Calculated properties

With r2SCAN-D4/SMD//B3LYP-D4 with 12 explicit outer waters, we obtain for the dissociation of [La(C6H6O7)(H2O)7]⁺ into [La(C6H5O7)(H2O)6], H2O and H⁺ in water (ligand, in any protonation state: citrate) (remark: the same calculation in ωB97M-V/SMD missed its lab check; the method's mean absolute error on like measurements is 2.6 log units) a pK_a at 25 °C of -1.7.
With ωB97M-V/SMD//B3LYP-D4 with no outer waters and a literature proton hydration energy, we obtain for the aqueous equilibrium [Y(C2H4NO2)(H2O)6]²⁺ ⇌ [Y(C2H4NO2)(OH)(H2O)5]⁺ + H⁺ (ligand, in any protonation state: glycinate) (remark: this method missed its lab check; the method's mean absolute error on like measurements is 4.1 log units) a pK_a at 25 °C of 7.4 and a standard Gibbs energy of reaction (Δ_rG°) at 25 °C of 42.4 kJ/mol.
Calculations on the reaction [Bi(C2H8N2)(H2O)5]³⁺ ⇌ [Bi(C2H8N2)(OH)(H2O)4]²⁺ + H⁺ in aqueous solution (ligand, in any protonation state: ethylenediamine) with r2SCAN-D4/SMD//B3LYP-D4 with no outer waters and a literature proton hydration energy (remark: the same calculation in ωB97M-V/SMD missed its lab check; the method's mean absolute error on like measurements is 4.0 log units) yield a pK_a at 25 °C of -0.5.
With r2SCAN-D4/SMD//B3LYP-D4 with 12 explicit outer waters, we obtain for the loss of H⁺ from [Y(C5H7O2)(H2O)6]²⁺ to form [Y(C5H7O2)(OH)(H2O)5]⁺ in aqueous solution (ligand, in any protonation state: acetylacetonate) (remark: the same calculation in ωB97M-V/SMD missed its lab check; the method's mean absolute error on like measurements is 2.6 log units) a pK_a at 25 °C of 4.7.
Calculations on the reaction [B(H3SiO4)(OH)2] + H2O ⇌ [B(H3SiO4)(OH)3]⁻ + H⁺ in aqueous solution (ligand, in any protonation state: silicate) with LC-ωPBE-D3(BJ)/SMD//B3LYP-D4 with no outer waters and a literature proton hydration energy (remark: the same calculation in ωB97M-V/SMD missed its lab check; the method's mean absolute error on like measurements is 4.1 log units) yield a pK_a at 25 °C of 11.3.
Calculations on the dissociation of aqueous [Pb(C2H6O7P2)(H2O)3] into H⁺ and [Pb(C2H5O7P2)(H2O)3]⁻ (ligand, in any protonation state: 1-hydroxyethane-1,1-diphosphonate) with r2SCAN-D4/SMD//B3LYP-D4 with no outer waters and a literature proton hydration energy (remark: the same calculation in ωB97M-V/SMD missed its lab check; the method's mean absolute error on like measurements is 4.0 log units) yield a pK_a at 25 °C of 6.9.
With r2SCAN-D4/SMD//B3LYP-D4 with 12 explicit outer waters, we obtain for the loss of H⁺ and H2O from [Hf(C6H4O2)(H2O)6]²⁺ to give [Hf(C6H4O2)(OH)(H2O)4]⁺ in aqueous solution (ligand, in any protonation state: catecholate) (remark: the same calculation in ωB97M-V/SMD missed its lab check; the method's mean absolute error on like measurements is 2.6 log units) a pK_a at 25 °C of 0.5.
With r2SCAN-D4/SMD//B3LYP-D4 with 12 explicit outer waters, we obtain for Bi(C2H6O7P2)(H2O)6+ = Bi(C2H5O7P2)(H2O)4 + 2 H2O + H+ (aqueous) (ligand, in any protonation state: 1-hydroxyethane-1,1-diphosphonate) (remark: the same calculation in ωB97M-V/SMD missed its lab check; the method's mean absolute error on like measurements is 2.6 log units) a pK_a at 25 °C of -0.4.
With ωB97M-V/SMD//B3LYP-D4 with 12 explicit outer waters plus a DLPNO-CCSD(T) correction found without them, we obtain for the dissociation of aqueous [Au(NO3)(H2O)] into H⁺ and [Au(NO3)(OH)]⁻ (ligand, in any protonation state: nitrate) (remark: the same calculation in ωB97M-V/SMD missed its lab check; the method's mean absolute error on like measurements is 1.9 log units) a pK_a at 25 °C of 4.7.
Calculations on the aqueous equilibrium [Bi(SO4)(H2O)6]⁺ ⇌ [Bi(SO4)(OH)(H2O)5] + H⁺ (ligand, in any protonation state: sulfate) with LC-ωPBE-D3(BJ)/SMD//B3LYP-D4 with no outer waters and a literature proton hydration energy (remark: the same calculation in ωB97M-V/SMD missed its lab check; the method's mean absolute error on like measurements is 4.1 log units) yield a pK_a at 25 °C of 2.8.
With r2SCAN-D4/SMD//B3LYP-D4 with 12 explicit outer waters, we obtain for the reaction [Cd(SO4)(H2O)5](aq) ⇌ [Cd(SO4)(OH)(H2O)3]⁻(aq) + H2O + H⁺(aq) (ligand, in any protonation state: sulfate) (remark: the same calculation in ωB97M-V/SMD missed its lab check; the method's mean absolute error on like measurements is 2.6 log units) a pK_a at 25 °C of 9.9.
Calculations on the formation of neutral [Sn(C2H4NO2)(OH)(H2O)] and H⁺ from the [Sn(C2H4NO2)(H2O)2]⁺ cation in water (ligand, in any protonation state: glycinate) with DLPNO-CCSD(T)/CBS//B3LYP-D4 plus ωB97M-V/SMD solvation with no outer waters and a literature proton hydration energy (remark: the same calculation in ωB97M-V/SMD missed its lab check; the method's mean absolute error on like measurements is 4.4 log units) yield a pK_a at 25 °C of 2.5.